When an As_O center in monoclinic zirconia [P2_1/c, no. 14] (4e site, 3 Zr + 1 O neighbors, mean distance 2.21 Å) is calculated with r2SCAN with HSE06 band edges (remark: such peaks were too low in GaN; this method missed its lab check on levels), the vertical emission energy for radiative hole capture by the -1 state is 2.39 eV.
When Pt [Fm-3m] (in shear on (110) along [001], other stresses relaxed) is calculated with r2SCAN (remark: a lower, probably false magnetic state was set aside), the change in volume when sheared to 1.4% strain is 0.0 % and the change in volume when sheared to 3.5% strain is 0.1 %.
We ran r2SCAN on an O atom (bonded to 4 In; 3.37 Å from the defect) at an O vacancy (charge 0; the missing O was bonded to 2 In and 1 Zn; nearest metals In at 1.7 Å, In at 1.9 Å, Zn at 2.1 Å, In at 3.4 Å and In at 3.5 Å) in amorphous indium gallium zinc oxide with an atomic ratio of In:Ga:Zn = 10:1:1 (remark: not checked against measurements; a learned potential made the glass; it may ionize in a larger cell; with the core hole its sign may differ) and found that its O 1s BE shift (initial state only) vs. mean O BE of the defect-free film is 0.22 eV and its O 1s binding energy shift without final-state effects, relative to the same atom in the absence of the defect is 0.04 eV.
We ran r2SCAN+rVV10 on one N2 molecule in Al2SiO5 glass (remark: not checked against measurements; a learned potential made the glass; in some cells counted from a lower form of the glass) and found that its E(host + gas) − E(host) − E(free gas) at the most stable site (median of 5 cells) is 0.10 eV and its median solution energy over 5 cells with zero-point correction (most favourable site in each, relative to the free gas, negative if bound) is 0.16 eV.